Calculated properties

Q: What does HISS give for Cu at the Zn position in Eu1 Sb2 Zn2 (P-3m1, No. 164) (biaxially strained by -2% in the ordered crystal's own (0001) plane, 1 out of 12)?
A: The mean density of states in a window of roughly ±0.4 eV centred on EF is 0.127 states/eV per atom, the degree of spin polarisation around EF is 23.52 %, the total spin magnetic moment of the cell is 41.53 μB and the largest atomic spin magnetic moment is 6.921 μB.

Q: What does optPBE-vdW give for Ni2 Si3 Ti1 (I4/mmm, No. 139)?
A: The mean density of states in a window of roughly ±0.4 eV centred on EF is 0.459 states/eV per atom.

Q: What does HSE12s give for NaCl-type GaTe?
A: The mean density of states in a window of roughly ±0.4 eV centred on EF is 0.348 states/eV per atom.

Q: What does r2SCAN give for Ni at the Co position (16-fold site) in Co5 Zr1 (F-43m, No. 216) (substitution level 1/20)?
A: The mean density of states in a window of roughly ±0.4 eV centred on EF is 1.038 states/eV per atom, the degree of spin polarisation around EF is -63.24 %, the total spin magnetic moment of the cell is 28.8 μB and the largest atomic spin magnetic moment is 1.900 μB.

Q: What does HSE06 give for Ge at the Al position (14-fold site) in Al3 V2 (C2/m, No. 12) (11.1% Ge doping) (remark: doubtful: the average over energy may be far from the value at the Fermi level itself, and can even change the other way)?
A: The mean density of states in a window of roughly ±0.4 eV centred on EF is 0.237 states/eV per atom.

Q: What does r2SCAN+SOC give for Hf6 In2 Ru1 (P-62m, No. 189)?
A: The mean density of states in a window of roughly ±0.4 eV centred on EF is 0.945 states/eV per atom.

Task: estimate the HSE06 result for W at the Cr position in Al1 Cr4 V1 (F-43m, No. 216) (substitution level 1/16).
Answer: mean density of states in a window of roughly ±0.4 eV centred on EF 0.341 states/eV per atom

Task: estimate the LDA result for BaIr2Ga9 (P6/mmm).
Answer: mean density of states in a window of roughly ±0.4 eV centred on EF 0.215 states/eV per atom

Q: What does PBEsol give for S substituting for Ge (next to 4 Sn) in Si5Ge2Sn3 (Imm2) (1 in 6)?
A: The mean density of states in a window of roughly ±0.4 eV centred on EF is 0.110 states/eV per atom.

Q: What does LDA give for Ti2VB2 (P4/mbm)?
A: The mean density of states in a window of roughly ±0.4 eV centred on EF is 0.909 states/eV per atom.

Task: estimate the PBEsol result for In at the Cu position in Cu3 O4 Sr1 (Pm-3n, No. 223) (substitution level 1/12).
Answer: mean density of states in a window of roughly ±0.4 eV centred on EF 0.374 states/eV per atom

Q: What does PBEsol give for a neutral Ta vacancy (3-fold site) in TaNbC2 (P31m) (36-atom cell)?
A: The mean density of states in a window of roughly ±0.4 eV centred on EF is 0.431 states/eV per atom.

Task: estimate the HSE06 result for Co1 Mn1 Ni6 (C2/m, No. 12).
Answer: mean density of states in a window of roughly ±0.4 eV centred on EF 0.278 states/eV per atom, degree of spin polarisation around EF -22.14 % and largest atomic spin magnetic moment 3.905 μB

Task: estimate the PBEsol result for Co1 Ga3 Zr2 (P63/mmc, No. 194).
Answer: mean density of states in a window of roughly ±0.4 eV centred on EF 0.935 states/eV per atom, modulus of rigidity (Hill average) 85.32 GPa, modulus of elasticity (Hill average) 213.8 GPa, c11 242.9 GPa, c12 89.86 GPa and c13 90.36 GPa

Q: What does r2SCAN give for a neutral N monovacancy (site 4 of 6) in N6 Nb1 Ti4 Zr1 (P3m1, No. 156) (48-atom simulation cell) (remark: doubtful: the cells may differ in a second way, such as a distortion that only some of them made, so their differences needn't come from the stated change)?
A: The mean density of states in a window of roughly ±0.4 eV centred on EF is 0.396 states/eV per atom.

Task: estimate the MS0 result for Ca substituting for Hf in Hf2Ge (I4/mcm) (1 in 16).
Answer: mean density of states in a window of roughly ±0.4 eV centred on EF 0.568 states/eV per atom

Task: estimate the PBEsol result for Hf2CoAu (P21/m).
Answer: mean density of states in a window of roughly ±0.4 eV centred on EF 0.612 states/eV per atom

Task: estimate the rSCAN result for Mg2C (P-3m1).
Answer: mean density of states in a window of roughly ±0.4 eV centred on EF 0.295 states/eV per atom

Q: What does HSE06 give for Zn substituting for In in HgInCl (I4/mmm) (1 in 10)?
A: The mean density of states in a window of roughly ±0.4 eV centred on EF is 0.098 states/eV per atom.

Task: estimate the PBEsol result for a neutral Co-on-Pd antisite defect in delafossite PdCoO2 (R-3m, No. 166) (28-atom simulation cell).
Answer: mean density of states in a window of roughly ±0.4 eV centred on EF 0.503 states/eV per atom, degree of spin polarisation around EF -17.37 %, total spin magnetic moment of the cell 1.085 μB and largest atomic spin magnetic moment 1.174 μB

Q: What does HSE12s give for Pt9 Ti2 Zn1 (P4/mmm, No. 123)?
A: The mean density of states in a window of roughly ±0.4 eV centred on EF is 0.415 states/eV per atom.

Q: What does r2SCAN+SOC give for a neutral Ga-on-Y antisite defect in Cu2 Ga1 Y2 (C2/m, No. 12) (35-atom simulation cell)?
A: The mean density of states in a window of roughly ±0.4 eV centred on EF is 0.630 states/eV per atom.

Task: estimate the optPBE-vdW result for H substituting for N in MoN (P63/mmc) (1 in 16).
Answer: mean density of states in a window of roughly ±0.4 eV centred on EF 0.421 states/eV per atom

Task: estimate the HSE12 result for Co at the Mn position (site 1 of 2) in Mn2 W1 (P63/mmc, No. 194) (4.17% Co doping).
Answer: mean density of states in a window of roughly ±0.4 eV centred on EF 0.615 states/eV per atom